{"compound": "bare (0001)-oriented ruthenium surface", "system": "surface Ru atom (bonded to 9 Ru, and to Cl and Mo of the adsorbate; 0.1 Å above the adsorbate-free surface's top heavy atom; one of 2 alike) beside the adsorbed product of the step MoCl3* → MoCl2* + Cl* (earlier: MoCl5 dissociates at its bond to Cl, then the fragment gives Cl to the face), 0.99 nm⁻² coverage", "method": "r²SCAN+rVV10", "remark": "the product may have lower forms", "shortest bond length Ru-Ru [Å]": 2.59, "longest bond length Ru-Ru [Å]": 2.83, "bond length Ru-Cl (to the adsorbate) [Å]": 2.50, "bond length Ru-Mo (to the adsorbate) [Å]": 2.91}